Computed values

NiCd3 (space group Pm-3m) was studied in revTPSS, where its mean density of states in a window of roughly ±0.4 eV centred on EF equals 0.443 states/eV per atom. Within HSE06 hybrid DFT, a thin film exposing the (100) face of TaVMo (thickness ≈ 8 Å, indices referred to the ordered cell) is found to have a calculated electronic band gap of 0.00 eV. a (010)-oriented orthorhombic Cd3ZnTe4 surface (space group Pmc2_1) (15.6 Å thin film) was studied in DFT (PBEsol), where its conduction band minimum below the vacuum level equals 4.01 eV. Sr2LaMg3Pd6Hg3 (space group F222) was studied in DFT (PBEsol), where its average volume per atom equals 21.5 Å^3/atom. Within optB88-vdW, monoclinic AuInSn (space group Cm) is found to have a mean density of states in a window of roughly ±0.4 eV centred on EF of 0.384 states/eV per atom. Within r2SCAN meta-GGA, the V_Mg^0 defect in tetragonal MgPd2Zn (space group P4/mmm) (cell size N_atoms = 32) is found to have an average outward breathing displacement of the defect's nearest neighbours of -0.034 Å and a maximum host-atom displacement of 0.144 Å. The V_La^0 defect in tetragonal MgLa2Si2 (space group P4/mbm) (cell size N_atoms = 30) was studied in optB86b-vdW, where its mean density of states in a window of roughly ±0.4 eV centred on EF equals 0.570 states/eV per atom. PdRh4Pt3Ag4 (space group Cm) was studied in BEEF-vdW, where its mean density of states in a window of roughly ±0.4 eV centred on EF equals 1.344 states/eV per atom and its mixing energy relative to RhPtAg and PdRhAg in the P2/m structure equals -2.359 meV per atom. The V_Mn^0 defect in orthorhombic MnPt2Cu5 (space group Pbam) (32 atoms per supercell, pure elements as reference) was studied in HSE06 hybrid DFT (remark: doubtful: it includes the strain energy of another functional's geometry), where its formation energy E_f equals 2.14 eV. Pb substituting for Sn in Ag2FeSnSe4 (space group Pmn21) (1 in 4) was studied in DFT (PBEsol) (remark: doubtful: it includes the strain energy of another functional's geometry), where its ΔE_sub equals 0.00 eV. Hf2NiSi3 (space group Fmmm) was studied in WC (remark: doubtful: it includes the strain energy of another functional's geometry), where its ΔHf equals -0.72 eV atom⁻¹. Within r2SCAN+SOC, a (010)-oriented monoclinic InGaBP3 surface (space group Cm) (7.3 Å thin film) (remark: doubtful: it includes the strain energy of another functional's geometry) is found to have an E_surf of 0.69 J/m². Within LAK, orthorhombic La4Ag6CuNi (space group Fmm2) (remark: doubtful: it includes the strain energy of another functional's geometry) is found to have a ΔHf of -0.17 eV atom⁻¹. The Cr_Al defect in hexagonal trititanium aluminide (space group P6_3/mmc) (1/6 substitution) was studied in vdW-DF-C09 (remark: doubtful: the moment doesn't fit the electron count, so bands are partly filled on this k-mesh), where its net μ_spin per cell equals 2.194 μB and its largest local magnetic moment (spin contribution) equals 2.446 μB. Within r2SCAN meta-GGA, La substituting for Nb in Nb3Au (space group Pm-3n) (16.7% La) is found to have a mean density of states in a window of roughly ±0.4 eV centred on EF of 0.903 states/eV per atom. a (010)-oriented orthorhombic SrMg5Pd2 surface (space group Immm) (12.2 Å thin film) was studied in mBEEF, where its E_vac − EF equals 3.34 eV. Sr4Sn2Sb3P (space group Cm) was studied in DFT-LDA (remark: doubtful: it includes the strain energy of another functional's geometry), where its ΔHf equals -0.82 eV atom⁻¹. a (101)-oriented tetragonal Y4ScCu5 surface (space group P4/mmm) (13.3 Å thin film) was studied in HSE06 hybrid DFT, where its mean density of states in a window of roughly ±0.2 eV centred on EF equals 0.537 states/eV per atom. The V_Mo^0 defect (site 2 of 4) in monoclinic Ti3Mo4RuN8 (space group Cm) (cell size N_atoms = 32) was studied in DFT (PBEsol), where its mean density of states in a window of roughly ±0.4 eV centred on EF equals 0.417 states/eV per atom. a (11-20)-oriented trigonal Pb2CdSeTe2 surface (space group P3m1) (6.6 Å thin film) was studied in PET-MAD-S 1.6 (machine-learned potential), where its E_surf equals 0.37 J/m². A neutral Si-on-Ta antisite (site 2 of 2) in Ta2TiSi3C6 (space group P3m1) (36-atom cell) was studied in HSE06 hybrid DFT, where its mean density of states in a window of roughly ±0.4 eV centred on EF equals 0.205 states/eV per atom. hexagonal Mn4AlSnC2 (space group P-6m2) was studied in PBEsol+DMFT (remark: not the ground state), where its largest persistent d-electron local moment in the paramagnet equals 1.809 μB and its largest instantaneous d-shell magnetic moment equals 2.556 μB. The V_Cu^0 defect in tetragonal CsCu4S3 (space group P4/mmm) (32 atoms per supercell, pure elements as reference) was studied in r2SCAN meta-GGA, where its formation energy E_f equals 0.37 eV. Within optPBE-vdW, a (110)-oriented cubic La2AuGe surface (space group Fm-3m) (10.5 Å thin film) (remark: doubtful: it includes the strain energy of another functional's geometry) is found to have an E_surf of 0.82 J/m². monoclinic FeSeS (space group P2_1/c) was studied in r2SCAN meta-GGA, where its electron effective mass m* equals 1.66 m₀. Within r2SCAN-L, the C_i^0 defect in trigonal HfZrCS (space group P-3m1) (cell size N_atoms = 32) is found to have a mean density of states in a window of roughly ±0.4 eV centred on EF of 0.254 states/eV per atom. Pd6Sb2P (space group P-62m) was studied in HSE06 hybrid DFT, where its mean density of states in a window of roughly ±0.2 eV centred on EF equals 0.440 states/eV per atom. Br substituting for Se (site 2 of 6) in HfZr3Se6Te2 (space group P3m1) (1 in 18) was studied in PET-MAD-S 1.6 (machine-learned potential) (remark: doubtful: it includes the strain energy of another functional's geometry), where its ΔE_sub equals -0.03 eV. Y3RuO6 (space group R-3) was studied in r2SCAN meta-GGA, where its largest local magnetic moment (spin contribution) equals 1.621 μB. Within r2SCAN+rVV10, the Pb_Sc defect (site 2 of 3) in tetragonal YSc5N6 (space group P4/mmm) (1/20 substitution) is found to have a ΔE_sub of 7.18 eV. Pb substituting for Cu in Ba3Cu2Fe2O5Se2 (space group Fmmm) (1 in 4) was studied in DFT (PBEsol) (remark: not the ground state; doubtful: it relaxed to a cell whose proportions differ from the given one's by over 8%), where its ΔE_sub equals 1.66 eV. a (100)-oriented monoclinic Y2Sc3GaN6 surface (space group C2/m) (6.9 Å thin film) was studied in HSE06 hybrid DFT, where its calculated min. direct gap equals 1.764 eV.